Computed values

Task: estimate the DFT (r2SCAN) result for La4NdO3 (space group No. 194).
Answer: bulk modulus B 65 GPa

Q: What does hybrid DFT (HSE06) give for BaAgAlAs2 (space group No. 66)?
A: The magnetic moment per atom is 0.0 μB per atom.

Q: What does r²SCAN+U give for FeB4O7 (space group No. 63)?
A: The V/N is 8 Å³/atom.

Task: estimate the DFT (r2SCAN) result for FePdP (space group No. 189).
Answer: magnetic moment per atom 0.3 μB per atom

Task: estimate the r²SCAN+U, with HSE06's ε∞ result for Ti2TaNbO8 (space group No. 1).
Answer: maximum zone-center phonon frequency with LO-TO splitting 838 cm^-1

Task: estimate the DFT (r2SCAN) result for ScCoAlB6 (space group No. 51).
Answer: V/N 9 Å³/atom

Task: estimate the r²SCAN+DMFT at 600 K with no U on the anions and a fixed double counting, paramagnetic, from the conductivity under 0.5 eV result for KCo2As2 (space group No. 139) (double counting: fixed, bands: r2scan, kelvin: 600, wavelength: 5000).
Answer: plasma energy ħω_p from σ_1(ω) below 0.5 eV in dynamical mean-field theory 3.17 eV

Task: estimate the DFT (r2SCAN) result for CaGa3N3 (space group No. 160).
Answer: V/N 13 Å³/atom

Q: What does DFT (r2SCAN) give for MgSiAs2 (space group C222)?
A: The ΔE_f is -0.4 eV atom⁻¹.

Q: What does r²SCAN's bands fitted to HSE06's (with spin-orbit coupling) give for Tl2InGaTe4 (space group P42/mcm)?
A: The E_CBM − E_VBM of the bands used (HSE06+SOC) is 0.77 eV.

Task: estimate the DFT (r2SCAN) result for a Nd3WCr2B12(0 1 1) slab (space group No. 65).
Answer: surface energy per unit area 2.4 J m⁻²

Q: What does DD-r²SCANH with spin-orbit coupling give for Ag3CuI4 (space group No. 215)?
A: The theoretical band gap is 2.8 eV.